Crystal, Space group, System, Method, Result
SnSe5, C2/m, -, r2SCAN+D3(BJ), volume 25.3 Å³ per atom
Hf2S3, C2/m, "(010) surface, 21.2 Å film", DFT-HSE06, work function 3.88 eV
Au4CuGa, -, "(010)-oriented film, film thickness ca. 11 Å, Miller indices {001} referred to the underlying tetragonal lattice", DFT-PBEsol, work function 5.03 eV
Ti3NbFe2, P4/mmm, "(110) surface, 10.4 Å film", DFT-r2SCAN, surface energy 2.43 J/m²
MgYAl4, P-3m1, "(10-10) surface, 14.3 Å film", DFT-r2SCAN, work function 3.46 eV
MgAl2SeS3, Cm, -, TM, energy of mixing from MgAl2Se4 and MgAl2S4 in the I-42m structure 3.887 meV/atom
PdAuBi4, P21/c, "(010) slab, 10.2 Å thick layer", r2SCAN+SOC, density of states within about 0.2 eV of the Fermi level 0.427 states/eV per atom
LaNi4Ge2, I4/mcm, "(101) surface, 10.5 Å film", DFT-PBEsol, work function 3.79 eV